First-principles data

When a face-centered cubic Al (110)/tetragonal Si3Ge (112) [diamond structure (110)] junction, lattice match 4 is calculated with r2SCAN+rVV10, the shortest interatomic distance across the interface is 2.45 Å and the interfacial dipole is -0.613 eV. We ran r2SCAN+rVV10 with HSE06 band edges on HfSe3/WSeTe bilayer (remark: unreliable, as it has next to no gap) and found that its conduction-band offset (top layer minus the bottom layer) is -1.37 eV. We ran DFT (r2SCAN) on Y3Ge5 on Ge(111) and found that its interface energy is 0.332 J/m². When a body-centered cubic Na (100)/tetragonal TiAlN2 (001) [rock salt (100)] junction is calculated with r2SCAN+rVV10, the work of separation per unit area is 0.577 J/m², the shortest interatomic distance across the interface is 2.69 Å and the work function difference (film minus the substrate) is 1.01 eV. When the rhombohedral Th3N4 (0001)/hexagonal MoSe2 (0001) heterojunction is calculated with r2SCAN+rVV10 with HSE06 band edges, the valence-band offset (film minus the substrate) is 0.448 eV and the conduction-band offset (film minus the substrate) is 1.28 eV. When Fm-3m YB12(110) on F-43m ZnS(110) is calculated with r2SCAN+rVV10 (remark: this method failed a lab check: work of separation), the work of separation per unit area is 1.60 J/m². When P-3m1 ZrS2(0001) on I-42m Cu2CdSiTe4(001) is calculated with r2SCAN+rVV10, the work of separation per unit area is 0.379 J/m², the shortest interatomic distance across the interface is 2.27 Å and the interfacial dipole is 0.874 eV. When a rhombohedral CaCN2 (01-12)/cubic KCl (100) junction is calculated with r2SCAN+rVV10, the work of separation per unit area is 0.281 J/m², the shortest interatomic distance across the interface is 2.87 Å and the interfacial dipole is 0.635 eV. We ran r2SCAN+rVV10 on Cmcm Ta3N5(110) on Pbca HfO2(010) and found that its work of separation per unit area is 2.00 J/m² and its shortest interatomic distance across the interface is 2.00 Å. When the Pd (111)/Sn-terminated CaSnO3 (010) interface is calculated with r2SCAN+rVV10, the interface distance d_int is 1.97 Å. We ran HSE06 with spin–orbit coupling on the interface of AlxGa1−xN (x = 0.0625) with AlxGa1−xN (x = 0.6875), strained to GaN (10−10) and found that its conduction-band offset (second layer minus the first layer) is 0.628 eV, its calculated band gap of the first layer is 3.32 eV and its calculated band gap of the second layer is 4.28 eV. We ran r2SCAN+rVV10 on a tetragonal Cs2HgO2 (101)/tetragonal PrOBr (001) junction and found that its work of separation per unit area is 0.165 J/m², its shortest interatomic distance across the interface is 3.77 Å and its interfacial dipole is -0.373 eV. We ran r2SCAN+rVV10 on a CrSi2-type NbGe2 (10-10)/cubic LaH2 (110) junction and found that its work of separation per unit area is 1.94 J/m², its shortest interatomic distance across the interface is 1.96 Å and its work function difference (film minus the substrate) is 2.06 eV. We ran r2SCAN+rVV10 on a cubic Cu3TaSe4 (110)/tetragonal CuInSe2 (110) junction and found that its work of separation per unit area is 0.632 J/m², its shortest interatomic distance across the interface is 2.32 Å and its interfacial dipole is -0.161 eV. We ran r2SCAN+rVV10 on R-3 La4Ti3O12(10-14) on I-4 Cu2ZnSnS4(100) and found that its shortest interatomic distance across the interface is 1.89 Å. When an orthorhombic Li2PdO2 (001)/monoclinic ZrO2 (11-1) junction is calculated with r2SCAN+rVV10, the work of separation per unit area is 1.48 J/m², the shortest interatomic distance across the interface is 1.86 Å and the interfacial dipole is -1.45 eV.